Calculated properties

InCl₃ in C2/m, monoclinic | r2SCAN+rVV10 | elastic constant C44: 5.8 GPa | elastic constant C55: 5.8 GPa | elastic constant C66: 12.8 GPa | elastic constant C15: 0.6 GPa | elastic constant C25: -1.4 GPa | elastic constant C35: -0.4 GPa